First-principles data

Q: What does r2SCAN give for Mg substituting for Sn in chalcopyrite ZnSnAs2 [I-42d] (1 in 8)?
A: The lattice parameter along the a axis is 5.830 Å, the lattice parameter c is 11.83 Å, the average distance from the impurity site to the 4 nearest atoms is 2.602 Å and the per-atom volume change ΔV/V<sub>0</sub> is -0.636 %.